DFT results

parakeldyshite (Na2ZrSi2O7), 300 K
functional: r²SCAN
κL along a: 2.1 W/m-K
lattice thermal conductivity along the b axis: 1.9 W/m-K
κph ∥ c: 1.8 W/m-K

monoclinic gadolinium yttrium oxide GdY15O24 (C2), 600 K
functional: r²SCAN
lattice contribution to the thermal conductivity: 5.5 W/m-K
isotopically pure lattice thermal conductivity: 5.5 W/m-K
phonon thermal conductivity κph in grains of size 100 nm: 3.7 W/m-K
phonon thermal diffusivity Dph: 2.1 mm²/s
heat capacity at constant volume (Cv): 2.61 MJ/(m³ K)
heat-capacity-weighted anharmonic linewidth-to-frequency ratio in percent: 3.0